Li4TeSeO6 (P1), 1 + 1 superlattice by r2SCAN (remark: doubtful: it includes the strain energy of another functional's geometry) => formation energy -1.7 eV per atom
Mg₂Ca₂As₂IBr (Pmm2, no. 25), 1/1 superlattice by GLLB-SC => hole mass (harmonic mean over directions) 1.801 m_e
WTaCN (P3m1, no. 156) by PBE => density 14.97 g/cm³, mean distance to the nearest neighbour 2.216 Å, lattice constant a 2.929 Å, lattice constant c 5.837 Å, mean distance from W to its 6 nearest neighbours 2.218 Å
LaGaO3 (Pm-3m) by PBEsol => formation energy -2.7 eV per atom